DFT results

We ran ωB97M-V//r²SCAN+rVV10 on the reaction O-SiH2(NEt2)* + H2O + H2O → O-SiH2(OH)* + HNEt2 + H2O (co-reactant's ligand exchange; following O-H* + SiH2(NEt2)2 → O-SiH2(NEt2)* + HNEt2; the grafted Si is bonded to one O of the surface) on α-cristobalite SiO2(101) with 4.9 single silanols per nm² (1.63 nm² cell) (remark: not checked against measurements) and found that its energy of co-adsorbing both molecules ahead of reaction (negative when bound) is -1.02 eV, its E_rxn (separated products vs. separated reactants) is -0.41 eV, its E_rxn at the most stable site found (separated products vs. separated reactants) is -0.47 eV, its reaction energy from separated reactants to adsorbed products, before desorption is -1.13 eV and its combined desorption energy of both gas-phase products is 0.73 eV.